With r2SCAN+rVV10, we obtain for Rb4SnBr6 in R-3c a shortest Sn–Br distance of 2.98 Å and a shortest Rb–Br distance of 3.38 Å.
With r2SCAN+rVV10, we obtain for AgNbTe2 in Cm a shortest Ag–Te distance of 2.70 Å and a shortest Nb–Te distance of 2.75 Å.
Calculations on Nb5GaSb2 in I4/mcm with r2SCAN meta-GGA yield a distance between nearest gallium atoms of 2.61 Å, a distance between nearest niobium atoms of 2.61 Å, a shortest Nb–Ga distance of 2.78 Å and a shortest Nb–Sb distance of 2.80 Å.
With r2SCAN meta-GGA, we obtain for V4FeGaC2 in P-6m2 a shortest V–C distance of 2.01 Å, a shortest V–Fe distance of 2.62 Å and a shortest V–Ga distance of 2.68 Å.
Calculations on Ti2MoGa3 in Cmmm with r2SCAN meta-GGA yield a distance between nearest gallium atoms of 2.67 Å, a shortest Mo–Ga distance of 2.70 Å and a shortest Ti–Ga distance of 2.70 Å.
With r2SCAN meta-GGA, we obtain for NbIr6Zn5 in Cmmm a shortest Ir–Zn distance of 2.59 Å and a shortest Nb–Ir distance of 2.65 Å.
Calculations on Sr4AuZn in P4/mmm with r2SCAN meta-GGA yield a shortest Sr–Au distance of 3.31 Å and a shortest Sr–Zn distance of 3.35 Å.
With r2SCAN+rVV10, we obtain for GeTaTe4 in Cmc21 a shortest Ge–Te distance of 2.69 Å, a shortest Ge–Ta distance of 2.77 Å and a shortest Ta–Te distance of 2.85 Å.
With r2SCAN meta-GGA, we obtain for Ti2Fe3Sn2 in R3m a shortest Fe–Sn distance of 2.58 Å and a shortest Ti–Fe distance of 2.60 Å.
With r2SCAN meta-GGA, we obtain for Li2AgZnF6 in P1 a shortest Li–F distance of 1.86 Å, a shortest Zn–F distance of 1.98 Å and a shortest Ag–F distance of 2.09 Å.
Calculations on Sc4MgRh2 in R-3m with r2SCAN meta-GGA yield a shortest Sc–Rh distance of 2.54 Å and a shortest Sc–Mg distance of 2.87 Å.
With r2SCAN meta-GGA, we obtain for Zr3Ir in I-42m a shortest Zr–Ir distance of 2.73 Å.
With r2SCAN meta-GGA, we obtain for ordered K1.5Na0.5ZnSn in Pm a shortest Zn–Sn distance of 2.58 Å, a shortest Na–Sn distance of 3.46 Å, a shortest K–Sn distance of 3.54 Å, a shortest K–Na distance of 3.62 Å and a distance between nearest potassium atoms of 3.67 Å.
Calculations on LaHCl2 in R3m with r2SCAN+rVV10 yield a shortest La–H distance of 2.33 Å and a shortest La–Cl distance of 2.93 Å.
Calculations on YMg3Al8 in P3m1 with r2SCAN meta-GGA yield a distance between nearest aluminum atoms of 2.67 Å, a shortest Mg–Al distance of 3.08 Å and a shortest Y–Al distance of 3.14 Å.
Calculations on ordered Zr0.5Ti0.5Pd7 in P4/mmm with r2SCAN meta-GGA yield a shortest Ti–Pd distance of 2.74 Å, a distance between nearest palladium atoms of 2.75 Å and a shortest Zr–Pd distance of 2.77 Å.
With r2SCAN+rVV10, we obtain for (NH4)2CuF4·2H2O in C2/c a shortest H–O distance of 0.99 Å, a shortest N–H distance of 1.03 Å, a shortest H–F distance of 1.56 Å and a shortest Cu–F distance of 1.91 Å.
With r2SCAN meta-GGA, we obtain for Zr2Co12B7 in P-6 a shortest Co–B distance of 1.97 Å and a shortest Zr–B distance of 2.59 Å.
Calculations on manganese distannide in Fddd with r2SCAN meta-GGA yield a shortest Mn–Sn distance of 2.79 Å.
With r2SCAN meta-GGA, we obtain for Th(TeO3)2 in P21/c a shortest Te–O distance of 1.86 Å and a shortest Th–O distance of 2.32 Å.
With r2SCAN meta-GGA, we obtain for BaAu4Al4 in P42/nmc a shortest Au–Al distance of 2.57 Å and a shortest Ba–Au distance of 3.40 Å.
Calculations on NH5VSe2O7 in P21/m with r2SCAN+U yield a shortest N–H distance of 1.02 Å, a shortest H–O distance of 1.20 Å, a shortest V–O distance of 1.63 Å and a shortest Se–O distance of 1.71 Å.
With r2SCAN meta-GGA, we obtain for ordered Zr3In0.5Ga0.5 in P4/mmm a shortest Zr–Ga distance of 3.07 Å, a distance between nearest zirconium atoms of 3.07 Å and a shortest Zr–In distance of 3.12 Å.
Calculations on PTeSe3 in P21/c with r2SCAN+rVV10 yield a shortest P–Se distance of 2.14 Å and a shortest Te–Se distance of 2.60 Å.